Calculated properties

Task: estimate the PBE0-D3(BJ)//ωB97X-D3(BJ) result for the gas-phase dissociative ionization e⁻ + NbCl5(SMe2) → NbCl5⁺ + Me2S + 2 e⁻ (remark: not checked against measurements).
Answer: 0 K thermochemical threshold energy 10.93 eV

Task: estimate the PBE0-D3(BJ)//ωB97X-D3(BJ) result for the gas-phase dissociative ionization e⁻ + WHEt5 → WHEt4⁺ (rearranged) + C2H5 + 2 e⁻ (remark: not checked against measurements; a ground state's spin is unsure).
Answer: 0 K thermochemical threshold energy 7.47 eV

Q: What does r2SCAN-D4//ωB97X-D3(BJ) give for the gas-phase dissociative electron attachment e⁻ + YCl3(NMe3) → YCl2(NMe3)⁻ + Cl (remark: not checked against measurements)?
A: The 0 K thermochemical threshold energy is 5.37 eV.

Q: What does CCSD(T)//ωB97X-D3(BJ) give for the gas-phase dissociative ionization e⁻ + ZrCl2(OiPr) → ZrCl(OiPr)⁺ + Cl + 2 e⁻ (remark: not checked against measurements)?
A: The 0 K thermochemical threshold energy is 11.73 eV.

Q: What does r2SCAN-D4//ωB97X-D3(BJ) give for electron-impact cracking of Fe(CO)4(PF3) gas to Fe(CO)3(PF3)⁺ + CO + 2e⁻ (remark: not checked against measurements; the double hybrid and the other functionals disagree; a ground state's spin is unsure)?
A: The 0 K thermochemical threshold energy is 9.63 eV.

Task: estimate the CCSD(T)//ωB97X-D3(BJ) result for the gas-phase EI fragmentation pathway OsO3F2 + e⁻ → OsO2F2 + O⁺ + 2e⁻ (remark: not checked against measurements; a large triples correction).
Answer: 0 K thermochemical threshold energy 17.13 eV

Q: What does CCSD(T)//ωB97X-D3(BJ) give for the gas-phase dissociative electron attachment e⁻ + Si(CH2SiMe3)Cl3 → SiCl3⁻ + CH2SiMe3 (remark: not checked against measurements)?
A: The 0 K thermochemical threshold energy is 1.18 eV.

Q: What does CCSD(T)//ωB97X-D3(BJ) give for the gas-phase ion-pair formation e⁻ + ZrCl4(NCMe) → ZrCl3(NCMe)⁺ + Cl⁻ + e⁻ (NCMe: acetonitrile) (remark: not checked against measurements)?
A: The 0 K thermochemical threshold energy is 7.07 eV.

Q: What does r2SCAN-D4//ωB97X-D3(BJ) give for the gas-phase dissociative electron attachment e⁻ + WOCl4(thf) → WOCl3(thf)⁻ + Cl (thf: tetrahydrofuran) (remark: not checked against measurements; a ground state's spin is unsure)?
A: The 0 K thermochemical threshold energy is 1.59 eV.

Task: estimate the B2GP-PLYP-D3(BJ)//ωB97X-D3(BJ) result for the gas-phase dissociative ionization e⁻ + MoCl2(NCMe)2 → MoCl(NCMe)2⁺ (rearranged) + Cl + 2 e⁻ (NCMe: acetonitrile) (remark: not checked against measurements).
Answer: 0 K thermochemical threshold energy 9.66 eV

Task: estimate the CCSD(T)//ωB97X-D3(BJ) result for the gas-phase dissociative ionization e⁻ + SiCl(OMe)3 → SiCl(OMe)2⁺ + OCH3 + 2 e⁻ (remark: not checked against measurements).
Answer: 0 K thermochemical threshold energy 11.97 eV

Q: What does r2SCAN-D4//ωB97X-D3(BJ) give for the gas-phase dissociative ionization e⁻ + WCl5(NMe3) → WCl5⁺ + NMe3 + 2 e⁻ (remark: not checked against measurements)?
A: The 0 K thermochemical threshold energy is 9.33 eV.

Q: What does B2GP-PLYP-D3(BJ)//ωB97X-D3(BJ) give for the gas-phase dissociative electron attachment e⁻ + Se(NH2)(OtBu) → Se(OtBu) + NH2⁻ (remark: not checked against measurements)?
A: The 0 K thermochemical threshold energy is 1.84 eV.

Task: estimate the CCSD(T)//ωB97X-D3(BJ) result for gas-phase CO⁺ formation via e⁻ + Co(SiCl3)(CO) → Co(SiCl3) + CO⁺ + 2e⁻ (remark: not checked against measurements).
Answer: 0 K thermochemical threshold energy 15.51 eV

Q: What does r2SCAN-D4//ωB97X-D3(BJ) give for the gas-phase dissociative ionization e⁻ + PtCpMe3 → PtCpMe2⁺ + CH3 + 2 e⁻ (remark: not checked against measurements)?
A: The 0 K thermochemical threshold energy is 8.95 eV.

Q: What does PBE0-D3(BJ)//ωB97X-D3(BJ) give for the gas-phase ion-pair formation e⁻ + MgCp(vinyl) → MgCp⁺ + C2H3⁻ + e⁻ (remark: not checked against measurements)?
A: The 0 K thermochemical threshold energy is 9.02 eV.

Task: estimate the CCSD(T)//ωB97X-D3(BJ) result for the dissociative attachment Ge(OH)(CH3C(NCH3)2) + e⁻ → Ge(OH) + CH3C(NCH3)2⁻ in the gas phase (Me-amd: N,N'-dimethylacetamidinato) (remark: not checked against measurements).
Answer: 0 K thermochemical threshold energy 1.97 eV

Task: estimate the ωB97M-V//ωB97X-D3(BJ) result for the gas-phase ion-pair formation e⁻ + TeCl(NEt2) → Te(NEt2)⁺ + Cl⁻ + e⁻ (remark: not checked against measurements; a ground state's spin is unsure; spin-contaminated).
Answer: 0 K thermochemical threshold energy 6.48 eV

Q: What does ωB97M-V//ωB97X-D3(BJ) give for the gas-phase dissociative ionization e⁻ + As(OH)(OiPr)2 → As(OiPr)2⁺ + OH + 2 e⁻ (remark: not checked against measurements)?
A: The 0 K thermochemical threshold energy is 10.46 eV.

Q: What does PBE0-D3(BJ)//ωB97X-D3(BJ) give for the gas-phase ion-pair formation e⁻ + Fe(chd)(CO)3 → Fe(chd)(CO)2⁻ + CO⁺ + e⁻ (chd: 1,3-cyclohexadiene) (remark: not checked against measurements; the double hybrid and the other functionals disagree)?
A: The 0 K thermochemical threshold energy is 14.27 eV.

Q: What does ωB97M-V//ωB97X-D3(BJ) give for the gas-phase dissociative electron attachment e⁻ + LaPhCl2 → LaPhCl + Cl⁻ (remark: not checked against measurements)?
A: The 0 K thermochemical threshold energy is 1.83 eV.

Task: estimate the r2SCAN-D4//ωB97X-D3(BJ) result for the gas-phase ion-pair formation e⁻ + GaCl2(hmds) → GaCl2⁻ + hmds⁺ (rearranged) + e⁻ (hmds: bis(trimethylsilyl)amido) (remark: not checked against measurements).
Answer: 0 K thermochemical threshold energy 6.53 eV

Task: estimate the PBE0-D3(BJ)//ωB97X-D3(BJ) result for the gas-phase reaction PH2(hmds) + e⁻ → PH2⁻ + hmds (hmds: bis(trimethylsilyl)amido) (remark: not checked against measurements).
Answer: 0 K thermochemical threshold energy 2.14 eV

Task: estimate the ωB97M-V//ωB97X-D3(BJ) result for the gas-phase dissociative electron attachment e⁻ + CoCp(CO)(py) → CoCp(CO)⁻ + pyridine (py: pyridine) (remark: not checked against measurements; a ground state's spin is unsure; spin-contaminated).
Answer: 0 K thermochemical threshold energy -0.18 eV

Q: What does ωB97M-V//ωB97X-D3(BJ) give for gas-phase dissociative attachment (e + Sc(OAc)3 → OAc⁻ + Sc(OAc)2) (remark: not checked against measurements)?
A: The 0 K thermochemical threshold energy is 2.56 eV.

Task: estimate the B2GP-PLYP-D3(BJ)//ωB97X-D3(BJ) result for the gas-phase dissociative ionization e⁻ + Te(tBu)Cl → Te(tBu) + Cl⁺ + 2 e⁻ (remark: not checked against measurements).
Answer: 0 K thermochemical threshold energy 15.56 eV

Task: estimate the PBE0-D3(BJ)//ωB97X-D3(BJ) result for the gas-phase ion-pair formation e⁻ + BMe3(PMe3) → BMe2(PMe3)⁺ + CH3⁻ + e⁻ (remark: not checked against measurements).
Answer: 0 K thermochemical threshold energy 8.38 eV

Q: What does B2GP-PLYP-D3(BJ)//ωB97X-D3(BJ) give for the gas-phase dissociative ionization e⁻ + Ti(CH2Ph)Cl3 → TiCl3 + CH2Ph⁺ + 2 e⁻ (remark: not checked against measurements)?
A: The 0 K thermochemical threshold energy is 9.20 eV.

Q: What does CCSD(T)//ωB97X-D3(BJ) give for the gas-phase dissociative electron attachment e⁻ + ScCl3(NCMe) → ScCl2(NCMe) + Cl⁻ (NCMe: acetonitrile) (remark: not checked against measurements)?
A: The 0 K thermochemical threshold energy is 1.64 eV.

Task: estimate the PBE0-D3(BJ)//ωB97X-D3(BJ) result for the gas-phase dissociative electron attachment e⁻ + Co(CO)2(NO)(NCMe) → Co(CO)2(NCMe) + NO⁻ (NCMe: acetonitrile) (remark: not checked against measurements).
Answer: 0 K thermochemical threshold energy 1.43 eV

Task: estimate the PBE0-D3(BJ)//ωB97X-D3(BJ) result for the gas-phase ion-pair formation e⁻ + Mo(NtBu)(NMe2)2 → Mo(NtBu)(NMe2)⁻ + NMe2⁺ (rearranged) + e⁻ (remark: not checked against measurements; a ground state's spin is unsure).
Answer: 0 K thermochemical threshold energy 8.18 eV

Task: estimate the r2SCAN-D4//ωB97X-D3(BJ) result for the gas-phase dissociative electron attachment e⁻ + V(NtBu)I3 → V(NtBu)I2 + I⁻ (remark: not checked against measurements; the double hybrid and the other functionals disagree).
Answer: 0 K thermochemical threshold energy -0.53 eV